First-principles data

Formula & System & Method & Remark & O 1s binding energy shift in the initial-state approximation, relative to the O mean in the pristine film [eV] & Initial-state O 1s core-level binding energy shift relative to the same atom in the defect-free structure [eV] \\
\hline
a-InGaZnO₄ (low density, 5.24 g/cc) & O atom (bonded to 3 In and 1 Zn; 3.95 Å from the defect) at interstitial H (charge -1; as H on metal; nearest metals Ga at 1.6 Å, Ga at 2.5 Å, In at 2.7 Å, Ga at 3.2 Å and Ga at 3.8 Å) & DFT-r2SCAN & not checked against measurements; a learned potential made the glass; usually not the lowest form at this charge; without the cell's charged background, about 0.2 eV higher per unit of positive charge; with the core hole its sign may differ & 0.46 & 0.00 \\
amorphous indium gallium zinc oxide with an atomic ratio of In:Ga:Zn = 1:1:4 & O atom (bonded to 1 In and 3 Zn; 2.77 Å from the defect) at interstitial H (charge -1; as a hydroxyl; nearest metals Zn at 2.5 Å, Zn at 2.6 Å, In at 2.7 Å, In at 2.8 Å and Zn at 2.9 Å) & DFT-r2SCAN & not checked against measurements; a learned potential made the glass; it may ionize in a larger cell; metals trap two of the electrons, and in HSE06 such forms are almost never as stable as charge +1; without the cell's charged background, about 0.2 eV higher per unit of positive charge; with the core hole its sign may differ & -0.17 & 0.07 \\